Calculated properties

AlB4N5 (I-4m2), under 7.5 GPa; HSE06 hybrid DFT; calculated minimum direct band gap 5.115 eV
Ba2Ag5LaSe5S (Cm); r²SCAN+rVV10; calculated minimum direct band gap 1.638 eV